monoclinic FeNi₂ (001) in P2/m, monoclinic (film thickness 12.1 Å) was studied in r²SCAN, where its magnetic moment per atom equals 1.46 μ_B/atom.

Mg2Hg2Se3S in Fmm2 was studied in GGA-PBEsol (remark: doubtful), where its static relative permittivity equals 13.7.

A neutral missing Li atom (v_{Li}) in hexagonal LiHg₃ in P6₃/mmc, hexagonal (biaxially strained by +1.2% in the (0001) plane, supercell of 24 atoms, mercury-rich) was studied in PBE+D3 (remark: doubtful: it includes the strain energy of another functional's geometry), where its E_form equals 0.40 eV.

When PtSi (Pnma) is measured, a = 5.93 Å (oP8, on the paper's own axes) and the density is 12.4 g/cm³ (orthorhombic, 298 K). Within GGA-PBEsol, orthorhombic platinum silicide is found to have a unit-cell parameter a of 5.585 angstrom, a unit cell dimension b of 3.607 angstrom, a length of lattice vector c of 5.913 angstrom, a ρ of 12.44 g/cm^3, an average distance from each atom to its closest neighbor of 2.421 angstrom and a mean Si–neighbor distance (8 nearest neighbors) of 2.603 angstrom.

monoclinic ordered Hf₀.₅Zr₀.₅S₂ (010) in P2₁/m, monoclinic (film thickness 3.8 Å) was studied in PET-OMAD-S (machine-learned potential), where its surface energy γ equals 0.47 J/m2.

tetragonal CaMn₂Ge₂ (100) in I4/mmm, tetragonal (film thickness 3.9 Å) was studied in GGA-PBEsol, where its E_vac − EF equals 3.98 eV.

Within r²SCAN+D3(BJ), orthorhombic arsenic trioxide in Fdd2, orthorhombic (remark: doubtful) is found to have a unit cell dimension b of 17.70 angstrom.

triclinic Mo₂CrWB₁₆ in P-1, triclinic was studied in GGA-PBE, where its calculated E_gap equals 0.00 eV.

monoclinic GeSi₁₁ in C2, monoclinic was studied in GFN1-xTB (tight binding), where its calculated widest gap in the density of states around EF equals 0.428 eV and its calculated HOMO-LUMO energy gap ΔEHL equals 0.428 eV.

monoclinic Rb₄PdPtC₄ in C2/m, monoclinic was studied in GGA-PBEsol, where its mean Pd–neighbor distance (2 nearest neighbors) equals 1.978 angstrom and its mean Pt–neighbor distance (2 nearest neighbors) equals 1.963 angstrom.

tetragonal Li₂ZnCdAs₂ in P-4m2, tetragonal was studied in GGA-PBE, where its Debye characteristic temperature from elastic data equals 324.1 K.

cubic ordered PbTe₀.₂₅Se₀.₇₅ in Pm-3m, cubic was studied in HSE, where its calculated widest gap in the density of states around EF equals 0.550 eV and its calculated HOMO-LUMO energy gap ΔEHL equals 0.550 eV.

A sheet of Mg3Br4Cl2 was studied in GGA-PBEsol, where its average distance from each atom to its closest neighbor equals 2.573 angstrom, its geometric thickness (center to center of the outermost atoms) equals 3.060 angstrom, its unit-cell parameter a equals 6.487 angstrom, its unit cell dimension b equals 11.23 angstrom, its mean Cl–neighbor distance (3 nearest neighbors) equals 2.509 angstrom and its mean Br–neighbor distance (3 nearest neighbors) equals 2.660 angstrom.

Within PBE+D4, InSbSe3 in R3m is found to have a wavenumber of the lowest-lying optical phonon at the Brillouin zone centre (negative if imaginary) of 50.42 1/cm.

As measured, Fe (phase not stated) has a mean surface energy of 1.95 J/m² (crystal-vapour). cubic iron (001) in Fm-3m, cubic (film thickness 13.6 Å) was studied in PET-OMat-S (machine-learned potential), where its surface energy γ equals 2.59 J/m2.

Within GGA-PBE, trigonal ScInAlN₃ (11-20) in P3m1, trigonal (film thickness 7.9 Å) is found to have an E_vac − E_CBM of 3.75 eV.

orthorhombic CoNiSi (100) in Pmn2₁, orthorhombic (film thickness 7.4 Å) was studied in GGA-PBE, where its average DOS within approximately ±0.2 eV of the Fermi level equals 1.083 states/eV per atom.

ScGe2GaTe5 in P3m1 was studied in rVV10, where its unit-cell parameter a equals 4.176 angstrom, its length of lattice vector c equals 17.57 angstrom, its ρ equals 5.617 g/cm^3, its average distance from each atom to its closest neighbor equals 2.869 angstrom and its mean Ga–neighbor distance (3 nearest neighbors) equals 2.747 angstrom.

Within GGA-PBE, a neutral missing Mo atom (v_{Mo}) in C15 ZrMo₂ (supercell size: 24 atoms) is found to have an average DOS within approximately ±0.4 eV of the Fermi level of 0.874 states/eV per atom.

The (001) surface of alpha-PbO2-type SnO2 in Pbcn (10.5 Å film) was studied in SevenNet-0 (machine-learned potential), where its surface energy γ equals 1.32 J/m2.

Within GGA-PBEsol, monoclinic NiTi (010) (film thickness 6.0 Å) is found to have a surface energy γ of 2.43 J/m2.

Within PBE0, tetragonal CuAlSi₂N₄ in I-4, tetragonal is found to have a calculated widest gap in the density of states around EF of 4.336 eV and a calculated HOMO-LUMO energy gap ΔEHL of 4.336 eV.

monoclinic GaAlSbAs in Pm, monoclinic was studied in DFT-LDA (remark: doubtful: it includes the strain energy of another functional's geometry), where its mixing enthalpy with respect to R3m GaAlSb₂ and R3m GaAlAs₂ equals 32.88 meV/atom.

Within GGA-PBE, monoclinic InGaAlP₃ (010) in Cm, monoclinic (film thickness 4.0 Å) is found to have an E_vac − E_CBM of 3.65 eV.